Computed values

The reaction La* + 3 F* + 3 HNMe2(g) → La vacancy + La(NMe2)3(g) + 3 HF(g) at a top La atom (originally bonded to 9 F) on LaF$_3$ (0001) (1.33 nm² cell) was studied in ωB97M-V//r2SCAN+rVV10 (remark: r2SCAN+rVV10 missed its lab check on which materials etch), where its overall reaction energy per atom removed equals 11.14 eV.

The etch reaction ZrF4(s) + Hacac(g) → ZrF3(acac)(g) + HF(g) of ZrF$_4$(s) (C2/c) was studied in RPBE//r2SCAN+rVV10 (remark: only r2SCAN+rVV10 has a lab check's verdict), where its overall reaction energy per atom removed equals 0.48 eV.

The reaction Al* + 3 F* + 3 SiCl4(g) → Al vacancy + AlCl3(g) + 3 SiFCl3(g) at a top Al atom (originally bonded to 5 F) on non-crystalline AlF$_3$ (1.39 nm² cell) was studied in RPBE//r2SCAN+rVV10 (remark: r2SCAN+rVV10 missed its lab check on which materials etch; one site of one small amorphous model), where its overall reaction energy per atom removed equals 1.66 eV.

Within rev-vdW-DF2//r2SCAN+rVV10, the reaction Hf* + 4 F* + PMe3(g) → Hf vacancy + HfF4(PMe3)(g) at a top Hf atom (originally bonded to 6 F) on non-crystalline HfF$_4$ (1.39 nm² cell) (remark: not checked against measurements; one site of one small amorphous model) is found to have an overall reaction energy per atom removed of 1.38 eV.

The reaction In* + 3 F* + 3 HCOOH(g) → In vacancy + In(HCOO)3(g) + 3 HF(g) at a top In atom (originally bonded to 3 O and 3 F) on fluorine-terminated bixbyite-type In$_2$O$_3$(111) with a F surface density of 3.4 nm⁻² (1.78 nm² cell) was studied in RPBE//r2SCAN+rVV10 (remark: r2SCAN+rVV10 missed its lab check on which materials etch), where its overall reaction energy per atom removed equals 3.02 eV.

The reaction Hf* + 4 F* + SiCl4(g) → Hf vacancy + HfF3Cl(g) + SiFCl3(g) at a top Hf atom (originally bonded to 5 F and 1 O) on a-HfO$_2$ with an areal fluorine density of 6.7×10¹⁴ cm⁻² (1.19 nm² cell) was studied in RPBE//r2SCAN+rVV10 (remark: r2SCAN+rVV10 missed its lab check on which materials etch; one patch of a glass that a learned potential made; the surface is metastable, as it has a lower form), where its overall reaction energy per atom removed equals 1.27 eV.

Within RPBE//r2SCAN+rVV10, the reaction Zn* + 2 F* + 2 CH3OH(g) → Zn vacancy + Zn(OCH3)2(g) + 2 HF(g) at a top Zn atom (originally bonded to 4 F and 1 O) on F-terminated wurtzite ZnO(10$\bar{1}$0) with 11.9 F/nm² (1.34 nm² cell) (remark: r2SCAN+rVV10 missed its lab check on which materials etch; the surface is metastable, as it has a lower form) is found to have an overall reaction energy per atom removed of 2.24 eV.

The reaction Zn* + 2 Cl* + CH3OH(g) → Zn vacancy + ZnCl(OCH3)(g) + HCl(g) at a top Zn atom (originally bonded to 4 Cl) on (100) surface of δ-ZnCl$_2$ (1.82 nm² cell) was studied in rev-vdW-DF2//r2SCAN+rVV10 (remark: r2SCAN+rVV10 missed its lab check on which materials etch), where its overall reaction energy per atom removed equals 3.18 eV.

The reaction Cu* + I* + CO(g) → Cu vacancy + CuI(CO)(g) at a top Cu atom (originally bonded to 3 I) on CuI (110) (1.52 nm² cell) was studied in RPBE//r2SCAN+rVV10 (remark: not checked against measurements; includes a rearrangement of the surface; the vacancy's form may be peculiar to r2SCAN+rVV10), where its overall reaction energy per atom removed equals 0.05 eV.

Within r2SCAN+rVV10, the reaction Sc* + 3 F* + 3 Al(CH3)3(g) → Sc vacancy + Sc(CH3)3(g) + 3 AlF(CH3)2(g) at a top Sc atom (originally bonded to 5 F) on fivefold site of ScF$_3$(100) (1.62 nm² cell) (remark: this method missed its lab check on which materials etch; the vacancy's form may be peculiar to r2SCAN+rVV10) is found to have an overall reaction energy per atom removed of 7.05 eV.

Within RPBE//r2SCAN+rVV10, the etch reaction Rh(s) + 2 HCOOH(g) → Rh(HCOO)2(g) + H2(g) of elemental Rh in bulk form (Fm-3m) (remark: only r2SCAN+rVV10 has a lab check's verdict) is found to have an overall reaction energy per atom removed of 2.78 eV.

Within r2SCAN+rVV10, the reaction Y* + 3 F* + 2 HCl(g) → Y vacancy + YFCl2(g) + 2 HF(g) at a top Y atom (originally bonded to 3 O and 3 F) on fluorine-terminated bixbyite-type Y$_2$O$_3$(111) with a F surface density of 3.1 nm⁻² (1.94 nm² cell) (remark: this method missed its lab check on which materials etch) is found to have an overall reaction energy per atom removed of 8.78 eV.

The reaction Al* + 3 F* + 2 SiI4(g) → Al vacancy + AlFI2(g) + 2 SiFI3(g) at a top Al atom (originally bonded to 3 O and 3 F) on fluorinated α-Al2O3(0001), with 15.3 F per nm² (1.37 nm² cell) was studied in HSE06-D3(BJ)//r2SCAN+rVV10 (remark: r2SCAN+rVV10 missed its lab check on which materials etch), where its overall reaction energy per atom removed equals 4.26 eV.

The reaction Ga* + 3 F* + TMEDA(g) → Ga vacancy + GaF3(TMEDA)(g) (TMEDA = tetramethylethylenediamine) at a top Ga atom (originally bonded to 5 F) on fivefold site of GaF$_3$(01$\bar{1}$2) (2.01 nm² cell) was studied in ωB97M-V//r2SCAN+rVV10 (remark: not checked against measurements), where its overall reaction energy per atom removed equals 2.28 eV.

Within ωB97M-V//r2SCAN+rVV10, the etch reaction MgF2(s) + 2 HCl(g) → MgCl2(g) + 2 HF(g) of MgF$_2$(s) (P42/mnm) (remark: only r2SCAN+rVV10 has a lab check's verdict) is found to have an overall reaction energy per atom removed of 3.76 eV.

The etch reaction 1/2 Ga2O3(s) + 3 HCl(g) + TMEDA(g) → GaCl3(TMEDA)(g) + 1.5 H2O(g) (TMEDA = tetramethylethylenediamine) of Ga$_2$O$_3$(s) (C2/m) was studied in HSE06-D3(BJ)//r2SCAN+rVV10 (remark: only r2SCAN+rVV10 has a lab check's verdict), where its overall reaction energy per atom removed equals -1.72 eV.

The reaction Ni* + 2 Cl* + 2 CO(g) → NiCl2(CO)2(g) at the added Ni atom (originally bonded to 4 Cl) on NiCl$_2$(10$\bar{1}$4) with a single NiCl$_2$ unit added (1.44 nm² cell) was studied in RPBE//r2SCAN+rVV10 (remark: not checked against measurements; its electronic state is in doubt), where its overall reaction energy per atom removed equals -1.44 eV.

Within RPBE//r2SCAN+rVV10, the reaction Al* + 3 F* + HI(g) → Al vacancy + AlF2I(g) + HF(g) at a top Al atom (originally bonded to 4 F and 2 O) on non-crystalline AlOF (in a rebuilt form of the surface, 1.39 nm² cell) (remark: r2SCAN+rVV10 missed its lab check on which materials etch; one site of one small amorphous model) is found to have an overall reaction energy per atom removed of 3.32 eV.

The etch reaction HfF4(s) + 4 HI(g) → HfI4(g) + 4 HF(g) of HfF$_4$(s) (C2/c) was studied in ωB97M-V//r2SCAN+rVV10 (remark: only r2SCAN+rVV10 has a lab check's verdict), where its overall reaction energy per atom removed equals 4.13 eV.

The reaction Zr* + 4 F* + 4 C2H6(g) → Zr vacancy + Zr(C2H5)4(g) + 4 HF(g) at a top Zr atom (originally bonded to already come out onto the surface, 6.4 Å from its site, and has 6 F) on m-ZrO$_2$($\bar{1}$11) fluorinated to 18.0 F per nm² (in a rebuilt form of the surface, 1.33 nm² cell) was studied in HSE06-D3(BJ)//r2SCAN+rVV10 (remark: r2SCAN+rVV10 missed its lab check on which materials etch; the surface has many rebuilt forms, and lower ones may exist; the surface is metastable, as it has a lower form), where its overall reaction energy per atom removed equals 12.30 eV.

Within ωB97M-V//r2SCAN+rVV10, the etch reaction LaCl3(s) + pyridine(g) → LaCl3(py)(g) (py = pyridine) of LaCl$_3$(s) (P63/m) (remark: only r2SCAN+rVV10 has a lab check's verdict) is found to have an overall reaction energy per atom removed of 2.37 eV.

The etch reaction PdCl2(s) + NH3(g) → PdCl2(NH3)(g) of PdCl$_2$(s) (Pnnm) was studied in rev-vdW-DF2//r2SCAN+rVV10 (remark: only r2SCAN+rVV10 has a lab check's verdict), where its overall reaction energy per atom removed equals 1.10 eV.

The etch reaction NiF2(s) + Hhfac(g) → NiF(hfac)(g) + HF(g) of bulk NiF2 (P42/mnm) was studied in HSE06-D3(BJ)//r2SCAN+rVV10 (remark: only r2SCAN+rVV10 has a lab check's verdict), where its overall reaction energy per atom removed equals 2.45 eV.

Within RPBE//r2SCAN+rVV10, the reaction In* + 3 F* + 2 HNMe2(g) → In vacancy + InF(NMe2)2(g) + 2 HF(g) at a top In atom (originally bonded to 6 F) on InF$_3$ (01$\bar{1}$2) (1.17 nm² cell) (remark: r2SCAN+rVV10 missed its lab check on which materials etch) is found to have an overall reaction energy per atom removed of 4.47 eV.

Within rev-vdW-DF2//r2SCAN+rVV10, the reaction Sn* + 4 F* + TMEDA(g) → Sn vacancy + SnF4(TMEDA)(g) (TMEDA = tetramethylethylenediamine) at a top Sn atom (originally bonded to 6 F) on SnF$_4$ (001) (1.65 nm² cell) (remark: not checked against measurements) is found to have an overall reaction energy per atom removed of 0.93 eV.

The reaction Mg* + 2 Cl* + 2 iPrOH(g) → Mg vacancy + Mg(OiPr)2(g) + 2 HCl(g) at a top Mg atom (originally bonded to 5 Cl) on MgCl$_2$ (10$\bar{1}$4) (1.56 nm² cell) was studied in ωB97M-V//r2SCAN+rVV10 (remark: r2SCAN+rVV10 missed its lab check on which materials etch), where its overall reaction energy per atom removed equals 5.13 eV.

Within ωB97M-V//r2SCAN+rVV10, the reaction Y* + 3 F* + 3 Sn(acac)2(g) → Y vacancy + Y(acac)3(g) + 3 SnF(acac)(g) at a top Y atom (originally bonded to 8 F) on YF$_3$ (010) (1.66 nm² cell) (remark: r2SCAN+rVV10 missed its lab check on which materials etch) is found to have an overall reaction energy per atom removed of 4.59 eV.